Crystal  System  Functional  Remark  W contribution to the conduction band minimum [%]  Spin splitting at the bottom of the conduction band (E_minority − E_majority) [eV]
In₂O₃ (Ia-3) doped on In sites at an atomic ratio W/(W + In) = 6.25% (1.9×10²¹ cm⁻³)  periodic neutral impurity centers of point group 2, first coordination shell of 6 O, pristine r2SCAN lattice vectors, non-SOC calculation  HSE06 on r²SCAN geometries  not checked against measurements; another form is close in energy, and other methods may prefer it  6.0  -0.095
R3m-phase InGaZnO₄ doped on the In site at W/(W + In) = 25 at.% (3.1×10²¹ W atoms/cm³)  Ga/Zn layer-ordered crystal, periodic neutral dopants, pristine r2SCAN cell, no SOC  r²SCAN  not checked against measurements; dopant states pin the Fermi level, so the carrier count is an estimate  9.7  0.189